With MACE-MPA-0 (machine-learned potential), we obtain for CsGaCdBr6 (P312) (remark: without LO-TO splitting) a top optical phonon of 190 cm⁻¹.
Calculations on ZrMo2AlN4 (P3m1) with PET-OMAD-S (machine-learned potential) (remark: without LO-TO splitting) yield a top optical phonon of 876 cm⁻¹.
Calculations on rhombohedral O6 Sb1 Sc1 Sr2 (R$\bar{3}$) with r2SCAN+D3(BJ)-ATM (remark: without LO-TO splitting) yield a top optical phonon of 793 cm⁻¹.
Calculations on triclinic Ag1 Al2 C2 Cl8 Cu1 O2 (P1) (ε_[010] = +0.75%, uniaxial) with rVV10 (remark: without LO-TO splitting) yield a top optical phonon of 2111 cm⁻¹.